First-principles data

formula, symmetry, method, result
tetragonal Au₃Bi₄PdSr₂, P-4m2, r2SCAN+rVV10, CIE L* 75; a* (CIELAB colour) 1; CIELAB yellow-blue coordinate b* 1; CIELAB chroma 2
tetragonal Ag₆CrO₈Si, I4₁/amd, r2SCAN meta-GGA, O 2p electron count per atom (filled states) 4.9; band center ε_2p − EF of occupied O states -4.25 eV
orthorhombic BaReH₉ (barium rhenium hydride), Cmcm, r2SCAN meta-GGA, Ba 5p electron count per atom (filled states) 6.0; Ba 5p-band center vs. VBM (occupied states) -10.89 eV; Re 5d electron count per atom (filled states) 6.1; Re 5d-band center vs. VBM (occupied states) -1.68 eV; H 1s electron count per atom (filled states) 1.2; H 1s-band center vs. VBM (occupied states) -1.73 eV
Sc2BiTe, R3m, r2SCAN+rVV10, real part of the relative permittivity at 633 nm 8.7; imaginary dielectric function ε2(633 nm) 13